DFT results

| formula | symmetry | case | method | remark | generalised configuration coordinate offset ΔQ between the +1 and 0 charge states [amu^½ Å] | maximum atomic displacement between charge states +1 and 0 [Å] |
|---|---|---|---|---|---|---|
| 4H-SiC | P63mc | B on C's site next to Mg on Si's site, on the quasi-cubic site of C and the quasi-cubic site of Si, net spin 2 μB at charge +1 and 1 μB at charge 0, in a metastable form at charge 0 | DD-r2SCAN | one charge is never the lowest (negative U) | 1.02 | 0.09 |